When an O atom (bonded to 1 In, 1 Ga and 1 Zn; to 1 In, 1 Ga and 2 Zn without the defect; 3.13 Å from the defect) at interstitial H (charge -1; as a hydroxyl; nearest metals Zn at 2.5 Å, Ga at 2.6 Å, Zn at 2.6 Å, Ga at 2.8 Å and In at 2.8 Å) in amorphous InGaZnO4 (cooled at 270 K/ps) is calculated with LAK on r2SCAN geometries (remark: such values missed their lab check; a learned potential made the glass; it may ionize in a larger cell; metals trap two of the electrons, and in HSE06 such forms are almost never as stable as charge +1), the quadrupole coupling C_Q of ¹⁷O is 4.06 MHz.